Calculated properties

Crystal  System  Method  Remark  Typical distance from each C atom to its closest C neighbor [Å]  Typical interatomic distance from carbon to the closest tantalum [Å]  Typical distance from each Ta atom to its closest Ta neighbor [Å]
amorphous TaC (a-TaC)  quenched from the melt  PBEsol  some light atoms bonded to each other; a learned potential made the glass  2.59  2.12  2.87